crystal	symmetry	method	result
Na4LiCe3O8	R-3m	r²SCAN+U	V/N 14 Å^3/atom
Na<sub>2</sub>HPO<sub>4</sub> (disodium hydrogen phosphate)	#4	r²SCAN	VB1–VB2 splitting 0.00 eV
Sc2S3	R-3	r²SCAN + spin-orbit coupling	spin-orbit split-off energy 0.095 eV; energy separation of the spin-split valence bands 0.00 meV; spin-splitting coefficient α<sub>VB</sub> 0.00 eV Å; magnitude of the conduction-band spin splitting 0.00 meV; CB spin-splitting coefficient α 0.00 eV Å
C<sub>7</sub>H<sub>8</sub>BiBr<sub>3</sub>Te	#14	r²SCAN + spin-orbit coupling	energy separation of the spin-split valence bands 0.00 meV; spin-splitting coefficient α<sub>VB</sub> 0.00 eV Å; magnitude of the conduction-band spin splitting 0.00 meV; CB spin-splitting coefficient α 0.00 eV Å
KNi<sub>2</sub>Se<sub>3</sub>	#166	r²SCAN	nearest-neighbour Ni–Se distance 2.32 angstrom; nearest-neighbour K–Ni distance 3.32 angstrom
C<sub>11</sub>H<sub>13</sub>NO	#4	r²SCAN+rVV10	hole effective mass at 6° from the c axis 3.1 m_0; hole effective mass along the b axis 6.6 m_0; m<sub>h</sub> at 6° to the (100) plane normal 7.1 m_0
Hf<sub>6</sub>CuAl<sub>2</sub>	#189	r²SCAN	bulk modulus B<sub>0</sub> 125 GPa
Ag<sub>2</sub>Au<sub>3</sub>Al	#65	r²SCAN	calculated band-gap energy (incl. SOC) 0.00 eV